- ZrMnO4 (space group P2_1/c, No. 14), at 1.5 GPa: PET-OMat-S (machine-learned potential) volume 11 Å³/atom
- beta-InSe: DFT (LDA) volume 28 Å³/atom
- Cu3Ga2Sn (space group Amm2, No. 38): DFT (PBEsol) volume 15 Å³/atom
- V2Se5 (space group Pmmn, No. 59): r²SCAN+D3(BJ) volume 28 Å³/atom